First-principles data

Crystal & Space group & Method & Mean Bader effective charge Q_B of N [e] & Mean Bader effective charge Q_B of H [e] & Mean Bader effective charge Q_B of Sc [e] & Mean Bader effective charge Q_B of C [e] & Mean Bader effective charge Q_B of P [e] & Mean Bader effective charge Q_B of O [e] \\
\hline
C2H14N2O16P4Sc2 & P2/c & r²SCAN+rVV10 & -1.13 & 0.43 & 2.22 & 0.28 & 3.89 & -1.52 \\